Computed values

## W at the Σ3 (112)[1-10] symmetric tilt grain boundary in fcc Cu, one solute atom per 0.63 nm²
GGA-PBEsol results
remark: only its sign in r2SCAN was checked against measurements
solute-induced change in the work of separation per solute atom in the Rice-Wang model, solute staying where cleavage leaves it (negative = embrittling): 0.86 eV

## Mn_Si substitutional defect at the (131) twin boundary in C54-type TiSi$_2$, solute coverage of one atom per 0.73 nm², a < b < c setting
r²SCAN results
remark: not checked against measurements
ΔW$_{sep}$ per solute atom (Rice-Wang), solute at the most stable site of either fracture surface, negative for embrittlement: -0.33 eV
ΔW$_{sep}$ per unit area with the solute on its preferred fracture surface, at the most stable site: -0.07 J/m^2
E$_{seg}$^FS (substitutional in bulk TiSi$_2$ → lowest-energy site on either fracture surface, negative = bound): -1.12 eV

## Ag at the coincidence interface of Cu(111) with W(110), one solute atom per 1.11 nm², matched at 10:8 surface cells, rotated by 5.3°, W strained by -0.3% and -2.3%
GGA-PBEsol results
remark: the same calculation in r2SCAN missed its lab check; an idealized interface, with no sites tried inside the W; the conductor would break within itself first
Rice-Wang change in work of separation per solute atom, solute on the Cu fracture surface (negative if embrittling): -0.48 eV

## C at the coincidence interface of Ir(111) with TiN(001), one solute atom per 1.02 nm², matched at 16:11 surface cells, rotated by 4.3°, TiN strained by 3.6% and 0.3%
RPBE results
remark: the same calculation in r2SCAN missed its lab check; an idealized interface, with no sites tried inside the TiN
Rice-Wang change in work of separation per solute atom, solute on the Ir fracture surface (negative if embrittling): 0.04 eV

## W substituting for Ni at the Σ11 (113)[1-10] symmetric tilt grain boundary in fluorite NiSi2, one solute atom per 0.72 nm²
RPBE results
remark: not checked against measurements; the cut leaves faces that lie above the crystal's plain ones
ΔW$_{sep}$ per solute atom (Rice-Wang), solute at the most stable site of either fracture surface, negative for embrittlement: 0.64 eV

## Cr at the coincidence interface of Mo(110) with bcc Ta(110), one solute atom per 0.63 nm², matched at 9:8 surface cells, rotated by 19.5°, Ta strained by 1.1% and 1.1%
GGA-PBEsol results
remark: the same calculation in r2SCAN missed its lab check; an idealized interface, with no sites tried inside the Ta; an atom of the conductor has entered the other material
Rice-Wang change in work of separation per solute atom, solute on the Ta fracture surface (negative if embrittling): 0.06 eV

## interstitial H at the coincidence interface of Si-terminated CoSi2(111) with β-Si3N4(0001), one solute atom per 0.49 nm², matched at 4:1 surface cells, rotated by 0°, Si3N4 strained by -1.2% and -1.2%
GGA-PBEsol results
remark: the same calculation in r2SCAN missed its lab check; an idealized interface, with no sites tried inside the Si3N4; depends on the coverage, as the cell is narrow; the fracture surfaces are metastable; holds only for this coverage, as the guest rebuilds the face; includes a transfer of charge that parted faces wouldn't have
Rice-Wang change in work of separation per solute atom, solute on the Si$_3$N$_4$ fracture surface (negative if embrittling): -0.55 eV

## W at the Mo(110)/β-Si$_3$N$_4$(0001) coincidence interface, areal solute density 1/1.05 nm⁻², commensurate 15:2 surface cells, θ = 19.5°, ε(Si$_3$N$_4$) = 3.6%, 1.5%
RPBE results
remark: the same calculation in r2SCAN missed its lab check; an idealized interface, with no sites tried inside the Si3N4; the fracture surfaces are metastable; the parted face has a broken bond, near which the guest sits; includes a transfer of charge that parted faces wouldn't have
Rice-Wang change in work of separation per solute atom, solute on the Si$_3$N$_4$ fracture surface (negative if embrittling): 0.52 eV

## S replacing Si at the coincidence-site interface joining the (001) face of B20 CoSi to the (110) face of body-centred cubic Ta, one solute per 1.15 nm² of interface, lattice-matched at 6:15 surface cells with a 1° twist, mismatch strain of 2.7% and -3.2% taken up by Ta
r²SCAN results
remark: this method missed its lab check; an idealized interface, with no sites tried inside the Ta; r2SCAN probably overstates its magnetism; the host has moments that may be an artifact; the interface was relaxed in a higher electronic state; the conductor would break within itself first
Rice-Wang change in work of separation per solute atom, solute on the Ta fracture surface (negative if embrittling): -2.03 eV
segregation-induced change in ideal work of fracture per unit area, solute ending up on the Ta fracture surface: -0.28 J/m^2

## Cl substituting for Cu at the metastable form of the coincidence interface of Al-terminated θ-CuAl$_2$(001) with Ta-terminated WC-type TaN(0001), areal solute density 1/1.08 nm⁻², commensurate 3:15 surface cells, θ = 15°, ε(TaN) = 0.1%, -3.7%
r²SCAN results
remark: this method missed its lab check; an idealized interface, with no sites tried inside the TaN; the clean interface may be only metastable; may depend strongly on the coverage; the fracture surfaces are metastable; the host has moments that may be an artifact; the conductor would break within itself first
Rice-Wang change in work of separation per solute atom, solute on the CuAl$_2$ fracture surface (negative if embrittling): -3.46 eV
change in work of separation per unit area, solute on the CuAl$_2$ fracture surface: -0.51 J/m^2

## IrAl (CsCl prototype), Σ3 (112)[1$\bar{1}$0] symmetric tilt grain boundary, Ni on Al site, 1 solute atom per 0.88 nm²
RPBE results
remark: not checked against measurements
ΔW$_{sep}$ per solute atom (Rice-Wang), solute at the most stable site of either fracture surface, negative for embrittlement: 0.89 eV

## interstitial H atom at the TiN(111)/C54-TiSi$_2$(001) coincidence interface with N termination on the TiN side, one solute in every 1.38 nm², 7:19 surface cells coincident, 4.2° twist, TiN lattice strained by -3.1% and -3.6%, axes ordered from a (shortest) to c (longest)
r²SCAN results
remark: this method missed its lab check; an idealized interface, with no sites tried inside the TiN; the fracture surfaces are metastable; the host has moments that may be an artifact; the conductor would break within itself first
Rice-Wang change in work of separation per solute atom, solute on the TiN fracture surface (negative if embrittling): -1.67 eV
change in work of separation per unit area, solute on the TiN fracture surface: -0.19 J/m^2

## Al dopant at the coincidence-matched Ru(0001)–Ti(0001) heterointerface, one solute per 1.01 nm² of interface, lattice-matched at 16:13 surface cells with a 13.9° twist, mismatch strain of 2.2% and 2.2% taken up by Ti
RPBE results
remark: the same calculation in r2SCAN missed its lab check; an idealized interface, with no sites tried inside the Ti; the conductor would break within itself first
Rice-Wang change in work of separation per solute atom, solute on the Ru fracture surface (negative if embrittling): -0.63 eV

## Si at the CSL interface of Mo(110) with two graphene layers, solute coverage of one atom per 1.12 nm², surface unit cells matched 16:22, relative rotation 6.2°, -0.1% and -2.6% strain on graphene
rev-vdW-DF2 results
remark: the same calculation in r2SCAN missed its lab check; an idealized interface, with no sites tried inside the graphene
Rice-Wang change in work of separation per solute atom, solute on the Mo fracture surface (negative if embrittling): -0.15 eV

## interstitial C at the coincidence interface of Si-terminated CoSi2(111) with N-terminated wurtzite AlN(000-1), areal solute density 1/1.10 nm⁻², commensurate 9:13 surface cells, θ = 13.9°, ε(AlN) = 0.7%, 0.7%
r²SCAN results
remark: this method missed its lab check; an idealized interface, with no sites tried inside the AlN; it's nearly two separate defects in one place; on the faces it's nearly two separate defects; the conductor would break within itself first; includes a transfer of charge that parted faces wouldn't have
Rice-Wang change in work of separation per solute atom, solute on the AlN fracture surface (negative if embrittling): -1.63 eV
change in work of separation per unit area, solute on the AlN fracture surface: -0.24 J/m^2

## Mn substituting for Ir at the coincidence interface of IrAl(110) with Ta-terminated WC-type TaN(0001), areal solute density 1/1.14 nm⁻², commensurate 9:16 surface cells, θ = 5.9°, ε(TaN) = -0.4%, -4.2%
GGA-PBEsol results
remark: the same calculation in r2SCAN missed its lab check; an idealized interface, with no sites tried inside the TaN; the conductor would break within itself first
Rice-Wang change in work of separation per solute atom, solute on the TaN fracture surface (negative if embrittling): 1.08 eV

## V at the Cu(111)/bcc Ta(110) coincidence interface, one solute per 0.78 nm² of interface, lattice-matched at 14:10 surface cells with a 10.2° twist, mismatch strain of 3.1% and -2.7% taken up by Ta
RPBE results
remark: the same calculation in r2SCAN missed its lab check; an idealized interface, with no sites tried inside the Ta; the conductor would break within itself first
Rice-Wang change in work of separation per solute atom, solute on the Cu fracture surface (negative if embrittling): 0.47 eV

## Sb at the coincidence interface of Mo(110) with Ti-terminated TiN(111), one solute atom per 0.98 nm², matched at 14:13 surface cells, rotated by 0.8°, TiN strained by 0.2% and -2.7%
RPBE results
remark: the same calculation in r2SCAN missed its lab check; an idealized interface, with no sites tried inside the TiN
Rice-Wang change in work of separation per solute atom, solute on the Mo fracture surface (negative if embrittling): -1.74 eV

## substitutional Ru_Si at the coincidence-site interface of C54-structure TiSi$_2$(001) with 3C-SiC(111) terminated by Si, one solute in every 0.59 nm², 3:7 surface cells coincident, 10.7° twist, SiC lattice strained by 1.6% and 1%, axes ordered from a (shortest) to c (longest)
r²SCAN results
remark: this method missed its lab check; an idealized interface, with no sites tried inside the SiC; may depend strongly on the coverage
Rice-Wang change in work of separation per solute atom, solute on the TiSi$_2$ fracture surface (negative if embrittling): 0.97 eV
change in work of separation per unit area, solute on the TiSi$_2$ fracture surface: 0.26 J/m^2

## Ta at the CSL interface of Ru(0001) with two graphene layers, solute coverage of one atom per 0.82 nm², surface unit cells matched 13:16, relative rotation 13.9°, -1% and -1% strain on graphene
rev-vdW-DF2 results
remark: the same calculation in r2SCAN missed its lab check; an idealized interface, with no sites tried inside the graphene
Rice-Wang change in work of separation per solute atom, solute on the Ru fracture surface (negative if embrittling): 0.17 eV

## Ti substituting for Sc at the coincidence interface of Al3Sc(111) with Ti(0001), one solute atom per 0.87 nm², matched at 1:4 surface cells, rotated by 0°, Ti strained by -1.6% and -1.6%
GGA-PBEsol results
remark: the same calculation in r2SCAN missed its lab check; an idealized interface, with no sites tried inside the Ti; the conductor would break within itself first
Rice-Wang change in work of separation per solute atom, solute on the Ti fracture surface (negative if embrittling): 3.25 eV

## Al substituting for Ni at the coincidence interface of Pnma NiSi(010) with Ta-terminated WC-type TaN(0001), one solute atom per 1.42 nm², matched at 5:19 surface cells, rotated by 7.4°, TaN strained by 3.5% and -3%
RPBE results
remark: the same calculation in r2SCAN missed its lab check; an idealized interface, with no sites tried inside the TaN; the conductor would break within itself first
Rice-Wang change in work of separation per solute atom, solute on the NiSi fracture surface (negative if embrittling): -0.42 eV

## RhAl (CsCl prototype), Σ3 (112)[1$\bar{1}$0] symmetric tilt grain boundary, Nb on Rh site, 1 solute atom per 0.87 nm²
RPBE results
remark: not checked against measurements
solute-induced change in the work of separation per solute atom in the Rice-Wang model, solute staying where cleavage leaves it (negative = embrittling): 0.63 eV

## Ti at the CSL interface of Rh(111) with two graphene layers, solute coverage of one atom per 0.81 nm², surface unit cells matched 13:16, relative rotation 13.9°, -1.6% and -1.6% strain on graphene
RPBE+D4 results
remark: the same calculation in r2SCAN missed its lab check; an idealized interface, with no sites tried inside the graphene; its dispersion energy is unsure; its electronic state is unsure
Rice-Wang change in work of separation per solute atom, solute on the Rh fracture surface (negative if embrittling): 0.04 eV

## H solute atom at a CSL interface of Cu(111) and Mo(110), one solute per 1.11 nm² of interface, lattice-matched at 10:8 surface cells with a 5.3° twist, mismatch strain of 0.3% and -1.7% taken up by Mo
GGA-PBEsol results
remark: the same calculation in r2SCAN missed its lab check; an idealized interface, with no sites tried inside the Mo; the conductor would break within itself first
Rice-Wang change in work of separation per solute atom, solute on the Cu fracture surface (negative if embrittling): -0.28 eV

## Au at the [001] Σ13 (510) symmetric tilt grain boundary in bcc Mo, 1 solute atom per 0.76 nm²
GGA-PBEsol results
remark: only its sign in r2SCAN was checked against measurements
ΔW$_{sep}$ per solute atom (Rice-Wang), solute at the most stable site of either fracture surface, negative for embrittlement: -1.28 eV

## Y at the coincidence interface of Cu(111) with Ru(0001), one solute atom per 0.72 nm², matched at 13:12 surface cells, rotated by 16.1°, Ru strained by -2.7% and -2.7%
RPBE results
remark: the same calculation in r2SCAN missed its lab check; an idealized interface, with no sites tried inside the Ru; the conductor would break within itself first
Rice-Wang change in work of separation per solute atom, solute on the Cu fracture surface (negative if embrittling): -0.32 eV

## Co substituting for Al at the coincidence interface of Al-terminated θ-CuAl2(001) with Ti(0001), one solute per 1.08 nm² of interface, lattice-matched at 3:15 surface cells with a 15° twist, mismatch strain of 0.1% and -3.6% taken up by Ti
r²SCAN results
remark: this method missed its lab check; an idealized interface, with no sites tried inside the Ti; the partner has distorted; may depend strongly on the coverage; the host has moments that may be an artifact; the interface was relaxed in a higher electronic state; the conductor would break within itself first; the fracture surfaces are metastable
Rice-Wang change in work of separation per solute atom, solute on the CuAl$_2$ fracture surface (negative if embrittling): 0.69 eV
change in work of separation per unit area, solute on the CuAl$_2$ fracture surface: 0.10 J/m^2

## As_Si at the coincidence interface of tetragonal MoSi$_2$(110) with α-quartz SiO$_2$(0001) terminated by O, areal solute density 1/1.59 nm⁻², commensurate 9:7 surface cells, θ = 19°, ε(SiO$_2$) = 4.4%, 4%
RPBE results
remark: the same calculation in r2SCAN missed its lab check; an idealized interface, with no sites tried inside the SiO2; the partner has distorted; the conductor would break within itself first; the fracture surfaces are metastable; the bare oxygen-rich face may have a lower form
Rice-Wang change in work of separation per solute atom, solute on the MoSi$_2$ fracture surface (negative if embrittling): -1.39 eV

## Si at the Σ7 (321)[$\bar{1}$11] symmetric tilt grain boundary in bcc W, 1 solute atom per 0.94 nm²
GGA-PBEsol results
remark: only its sign in r2SCAN was checked against measurements
solute-induced change in the work of separation per solute atom in the Rice-Wang model, solute staying where cleavage leaves it (negative = embrittling): -0.18 eV

## S at the Σ11 (113)[1$\bar{1}$0] symmetric tilt grain boundary of fcc Ag, 1 solute atom per 0.70 nm²
RPBE results
remark: only its sign in r2SCAN was checked against measurements
ΔW$_{sep}$ per solute atom (Rice-Wang), solute at the most stable site of either fracture surface, negative for embrittlement: -1.10 eV

## Mo at the coincidence interface of Rh(111) with N-terminated WC-type TaN(0001), one solute atom per 1.00 nm², matched at 16:13 surface cells, rotated by 13.9°, TaN strained by 1.5% and 1.5%
GGA-PBEsol results
remark: the same calculation in r2SCAN missed its lab check; an idealized interface, with no sites tried inside the TaN; the fracture surfaces are metastable
Rice-Wang change in work of separation per solute atom, solute on the TaN fracture surface (negative if embrittling): 0.52 eV